Simulation summary

formula	symmetry	method	result
Sr2Cu4GaSn3 intermetallic	P-4m2, No. 115	DFT (r2SCAN)	average Bader volume of Sr 19.1 Å^3; average Bader volume of Cu 18.3 Å^3; average Bader volume of Ga 20.8 Å^3; average Bader volume of Sn 26.7 Å^3
Sc6AsTe3S2	C2/m, No. 12	DFT (r2SCAN)	free-carrier plasma energy without interband screening 2.74 eV; lowest bare plasma energy over all polarisations 1.60 eV; first (lowest) plasmon energy 17.73 eV; fraction of incident sunlight absorbed by an opaque specimen 56 %; visible light transmittance of a 10 nm film 47 %; hyperbolic bandwidth 0.54 eV
Cs2HgBrCl3	Immm, No. 71	DFT (r2SCAN)	non-SOC r2SCAN band gap 1.48 eV
Ca2FeCoB2 (calcium iron cobalt boride)	P-4m2, No. 115	r2SCAN+rVV10	B quadrupolar coupling constant C_Q (absolute value) 1.18 MHz; B NQR frequency ν_NQR (highest line) 0.596 MHz
Sm3MnAlS7 (samarium manganese aluminum sulfide)	P63, No. 173	DFT (r2SCAN)	average Sm Bader charge 1.99 e; average Mn Bader charge 1.21 e; average Al Bader charge 2.36 e; average S Bader charge -1.36 e
Sr2CaTaO6 (strontium calcium tantalum oxide)	P21/c, No. 14	DFT (r2SCAN)	average Bader volume of Sr 16.8 Å^3; average Bader volume of Ca 11.2 Å^3; average Bader volume of Ta 8.9 Å^3; average Bader volume of O 15.0 Å^3
La2MnScSe6 (lanthanum manganese scandium selenide)	P21/c, No. 14	r2SCAN+rVV10	net magnetic moment μ 0.00 μB per atom
Y6Rh5Ir intermetallic	Cmmm, No. 65	DFT (r2SCAN)	average Y Bader charge 1.63 e; average Rh Bader charge -1.56 e; average Ir Bader charge -1.98 e